{"formula": "w-aluminum nitride", "case": "aluminum–nitrogen divacancy (Va_Al–Va_N), charge +3, spin 3/2, about Cs symmetry, nucleus: Al with 4 N at 1.87 to 1.88 Å, 1.88 Å from the atom with the most spin, mean of 2 alike", "xc": "PBEsol on HSE06 geometries", "remark": "a state with opposed spins is lower; the ground state is unsure", "aluminum-27 nuclear quadrupole coupling eQV_zz/h [MHz]": -2.27, "net unpaired spin inside the atomic Voronoi polyhedron [electrons]": 0.003}
{"formula": "amorphous SiO2 with 1.4 free OH per nm²", "case": "etch step (*O)2SiF2 + HF(g) + HF(g) → (*O)SiF3 + *OH + HF(g) (HF breaking the Si-O back bond, with a second HF as the proton's relay; once the site has reacted with 1 HF), at the Si that starts bonded to F at 1.58, F at 1.58, O at 1.59 and O at 1.60 Å, whose 1.60 Å bond breaks, 1.45 nm² cell", "xc": "HSE06-D3(BJ)//r2SCAN+rVV10 with a ωB97M-V cluster correction", "remark": "r2SCAN+rVV10 missed its lab check on barriers; one patch of a glass that a learned potential made; one site of one small amorphous model; the surface is metastable, as it has a lower form", "E(TS) − E(separated reactants) [eV]": -0.08, "E_a,rev (from adsorbed products) [eV]": 0.74}
{"formula": "reaction Ru(cod)(CO)3(g) + 19 O3(g) → Ru(s) + 11 CO2(g) + 6 H2(g) + 19 O2(g)", "case": "cod: 1,5-cyclooctadiene", "xc": "ωB97M(2) with measured sublimation enthalpies", "remark": "the same calculation in ωB97M-V missed its lab check", "reaction enthalpy ΔH at T = 298 K [eV]": -75.02}
{"formula": "amorphous InGaZnO4 surface with OH at an areal density of 6.9 nm⁻²", "case": "C atom (in C2H5; bonded to 2 H and C, and to Ga of the surface) of reacted AlEt3 (split into C4H10Al (on O) and C2H5 (on Ga)), surface coverage 0.86 nm⁻²", "xc": "r2SCAN ΔSCF on r2SCAN+rVV10 geometries", "remark": "its lab check passed, but had no case like this; one small patch, and a learned potential made the glass; the surface is metastable, as it has a lower form; other products may be lower", "C 1s binding energy (referenced to the vacuum level of the adsorbate-free surface, calibrated to one measured line) [eV]": 288.85}
{"formula": "clean Mo(110)", "case": "reaction benzotriazole → C6H4N3* + H* (by N-H scission), cell footprint 1.12 nm², gas pressure set to 10 Pa", "xc": "transition-state theory on r2SCAN+rVV10", "remark": "this method missed its lab check on sticking probabilities; with estimated vibrations", "log10 of the prefactor of the reaction from the adsorbed state in s⁻¹ at 250 °C": 13.3, "log10 of the rate constant from the adsorbed state in s⁻¹ at 250 °C": 4.5}
{"formula": "interstitial carbon impurity just beneath the (100) face of iridium", "case": "C coverage of 1.7 atoms/nm², most favorable site at most 2.15 Å beneath the surface", "xc": "rev-vdW-DF2", "remark": "the real surface reconstructs, unlike this one", "largest host-lattice atomic displacement u_max [angstrom]": 1.01, "host-lattice strain energy [eV]": 2.07}
{"formula": "first transition state in the aqueous cleavage of the Si-N bond of SiF3-NHSiH3 (a cluster model of silicon nitride) by HF with HCl", "case": "3 further explicit waters, etchant at 1 mol/L, its parts already together, associative path; at this point: Si-F forms", "xc": "ωB97M-V/SMD//B3LYP-D4", "Wiberg bond index of the Si–N bond to the leaving group": 0.85, "net atomic charge of the silicon centre from intrinsic atomic orbitals [e]": 2.06, "IAO atomic charge on the departing N atom [e]": -1.22, "WBI of the forming Si–F bond": 0.05}
{"formula": "ferroelectric orthorhombic (Pca2_1) Hf0.5Zr0.5O2(001) sandwiched between short-circuited Cu(001) electrodes", "case": "8 cation layers thick, ordered alloy, fcc Cu strained to match the film, abrupt interfaces, single domain, polarization relative to cubic fluorite", "xc": "PBEsol with a finer k-mesh on r2SCAN+rVV10 geometries", "remark": "the same calculation in HSE06 missed its lab check", "electron barrier height for polarization directed away from the interface [eV]": 1.62, "n-type SBH (polarization into the interface) [eV]": 1.68, "hole SBH at the interface on the tail side of the polarization vector [eV]": 2.41, "Schottky barrier for holes Φ_Bp (P toward the contact) [eV]": 2.35}
{"formula": "bare monoclinic ZrO2(-111)", "case": "N atom (bonded to 2 C and Hf; one of 2 alike) of intact adsorbed Hf(NMe2)4, coverage 0.75 per nm²", "xc": "r2SCAN+rVV10", "N-C bond length (min) [angstrom]": 1.44, "largest bond length d(N–C) [angstrom]": 1.45, "N–Hf bond length [angstrom]": 2.07, "height above the topmost non-hydrogen atom of the adsorbate-free surface [angstrom]": 2.7}
{"formula": "SiGe (F-43m) with Ga replacing 3.12% of the Ge atoms (7.3×10²⁰ cm⁻³)", "case": "ordered alloy, neutral dopants in a periodic supercell, undoped r2SCAN lattice parameters, without SOC", "xc": "HSE06 on r2SCAN geometries", "remark": "not checked against measurements", "band velocity at the Fermi surface normalized to the undoped band's (corrected for the dopant array's band folding)": 1.01, "unfolded-band spectral weight at k_F [%]": 94, "Ga-derived fraction of the band at the Fermi level E_F [%]": 4.2, "replaced-atom character of the undoped band at the Fermi surface [%]": 1.9}
{"formula": "polar orthorhombic (Pca21) ZrO2 with Sc on 6.25% of the cation sites and Nb on 6.25% of the cation sites", "case": "zero pressure, single Zr28Sc2Nb2O64 SQS realization, uniform (no nucleation or domain walls) switching via Pbcm with through-plane O displacement past the cations", "xc": "PBEsol", "remark": "the same calculation in r2SCAN+rVV10 missed its lab check; real films switch at far lower fields", "theoretical intrinsic coercivity from the steepest slope of the polarization-reversal path, forward [MV/cm]": 14.2, "E_c (intrinsic, max. path slope, backward) [MV/cm]": 14.1}
{"formula": "gas-phase protolysis Si(CH3)3(N(CH3)2) + HCl → SiCl(CH3)2(N(CH3)2) + CH4", "xc": "transition-state theory with Eckart tunneling on PW6B95-D3(BJ)//ωB97X-D3(BJ)", "remark": "the same calculation in ωB97M-V missed its lab check on rates", "log10(k_∞/cm³ molecule⁻¹ s⁻¹) at 100 °C": -31.1, "log10(k_∞/cm³ molecule⁻¹ s⁻¹) at 200 °C": -27.4, "log10(k_∞/cm³ molecule⁻¹ s⁻¹) at 300 °C": -25.1, "log10(k_∞/cm³ molecule⁻¹ s⁻¹) at 400 °C": -23.4}
{"formula": "the reaction MoH* + H* → Mo* + H2* on Si-terminated hexagonal MoSi2(10-11)", "xc": "optB88-vdW//rev-vdW-DF2", "remark": "the same calculation in rev-vdW-DF2 missed its lab check; probably too high; only an estimate, as no saddle converged", "activation energy relative to the separately adsorbed reactants [eV]": 0.75}
{"formula": "aluminium phosphide", "sg": "F-43m", "case": "Cd on Al's site at the intrinsic stacking fault on (111), charge state -1, relative to its bulk site on the lower-energy side of the polar fault", "xc": "r2SCAN (VASP)", "remark": "not checked against measurements; uncertain by about 0.005 eV from the potential step across the fault", "site energy at 0.4 Å from the fault center toward the cation face (hexagonal stacking) [eV]": -0.001, "site energy at 2.8 Å from the fault center toward the anion face (hexagonal stacking) [eV]": -0.020, "relative energy of the site with local cubic stacking 3.6 Å from the fault midplane on the cation-face side [eV]": 0.055, "relative defect energy ΔE at a cubic (k) site 5.9 Å from the fault mid-plane towards the anion-polar face [eV]": -0.001, "relative energy of the site with local cubic stacking 9.9 Å from the fault midplane on the cation-face side [eV]": 0.068}
{"formula": "amorphous In-Ga-Zn oxide (In:Ga:Zn = 5:1:6)", "case": "O atom (bonded to 3 In and 1 Zn; 3.68 Å from the defect) at an O vacancy (charge 0; the missing O was bonded to 3 In; nearest metals In at 1.3 Å, In at 2.2 Å, In at 3.0 Å, Zn at 3.3 Å and In at 3.3 Å)", "xc": "r2SCAN", "remark": "not checked against measurements; a learned potential made the glass; includes a lasting rearrangement of the glass; with the core hole its sign may differ", "ΔE_B(O 1s, initial state) with respect to the pristine-film O average [eV]": 0.68, "initial-state chemical shift of the O 1s XPS binding energy from the same atom's defect-free value [eV]": -0.06}
{"formula": "Mo(HCl)(NH2)Cl3 adsorbed on Mo/N-terminated β-Mo2N(001)", "xc": "optB88-vdW//rev-vdW-DF2", "remark": "the same calculation in rev-vdW-DF2 missed its lab check", "reaction energy to form it from solid molybdenum and gaseous HCl, NH3 and H2 [eV]": -6.62}
{"formula": "Cl segregated to the coincidence interface between Cu(111) and Ru(0001)", "case": "ground-state site, 1 solute atom / 0.72 nm², 13:12 surface-cell match, in-plane rotation 16.1°, strain in Ru -2.7% and -2.7%", "xc": "r2SCAN", "remark": "an idealized interface, with no sites tried inside the Ru", "shortest Cl-Ru distance from the solute [angstrom]": 2.41, "shortest Cl-Cu distance from the solute [angstrom]": 2.55, "QTAIM charge of the Cl solute [e]": -0.59, "V_Vor(Cl solute) [Å^3]": 13.3}
{"formula": "nucleophilic cleavage of the Ge–O bond in GeH3-OH by aqueous F⁻", "case": "3 additional explicit water molecules, 1 M etchant, associative mechanism", "xc": "ωB97M-V/SMD//B3LYP-D4", "remark": "this method missed its lab check", "Gibbs free energy of the reactant complex relative to the separated reactants at 25 °C [kJ mol⁻¹]": 28.3, "G(adduct intermediate) − G(separated reactants) at 25 °C [kJ mol⁻¹]": 39.5, "Gibbs free energy change from the separated reactants to the product complex at 25 °C [kJ mol⁻¹]": 39.8}
{"formula": "CCHCC on the Si-terminated PtSi(011) surface (axes b < a < c)", "xc": "optB88-vdW//rev-vdW-DF2", "remark": "the same calculation in rev-vdW-DF2 missed its lab check", "formation energy relative to CH4(g) and H2(g) [eV]": 6.98}
{"formula": "amorphous InGaZnO_x (In/Ga/Zn molar ratio 4/2/3)", "case": "O atom (bonded to 4 In at 2.09 to 2.28 Å), melt-quench model no. 5, without defects", "xc": "HSE06 on r2SCAN geometries", "remark": "such values missed their lab check; a learned potential made the glass", "C_Q(¹⁷O) [MHz]": -2.70}
{"formula": "In-O bond breaking by H2PO4⁻(aq) in In2O3 modeled as an In(OH)2(H2O)-OIn(OH)2(H2O) cluster", "case": "3 extra explicit H2O, [etchant] = 1 M, incoming ligand coordinates to the metal first", "xc": "PBE0-D3(BJ)/SMD//B3LYP-D4", "remark": "this method missed its lab check; includes the metal's uptake of water; the metal may hold too few waters; forms with a further bridge, which can be much lower, were left out", "Gibbs free energy change from the separated reactants to the product complex at 25 °C [kJ mol⁻¹]": -51.4}
{"formula": "gaseous NFCl2⁻", "case": "doublet, in loosely held pieces, anion of: dichlorofluoroamine", "xc": "ωB97X-D3(BJ)", "minimum stockholder (Hirshfeld) spin population at an individual Cl atom": 0.10, "highest Hirshfeld-partitioned spin population at a single Cl center": 0.12}
{"formula": "clean RuAl(110) surface", "case": "surface Ru atom (bonded to 6 Al and 4 Ru, and to Ti and I of the adsorbate; 0.1 Å above the adsorbate-free surface's top heavy atom; one of 2 alike) beside reacted TiI4 (split into I3Ti (on Al and Ru) and I (on Al and Ru)), surface coverage 1.00 nm⁻²", "xc": "r2SCAN ΔSCF on r2SCAN+rVV10 geometries", "remark": "its lab check passed, but had no case like this; its calibration, in a metal, may not carry over; other products may be lower", "binding energy E_b of the ruthenium 3d5/2 level with respect to the Fermi energy after calibration to one experimental line [eV]": 279.13}
{"formula": "amorphous SiOCN with 11% H (modelled as Si40O40N18C10H14)", "case": "one H2O molecule, at one cell's bottleneck, in a ring of 9 Si, 2 C, 2 N and 5 O atoms, centred 2.24 Å from the nearest atom of the undisturbed glass, closest contact O to H 2.26 Å", "xc": "PBE0-D3(BJ) on r2SCAN+rVV10 geometries", "remark": "not checked against measurements; the glass is a bond-switching model; for the intact gas, which may also react with the glass", "E_a for permeation (highest transition state on the easiest route through the glass vs. the free gas) [eV]": 0.10, "diffusion barrier (highest point on the lowest-barrier path through the glass, relative to the lowest-energy site) [eV]": 0.84}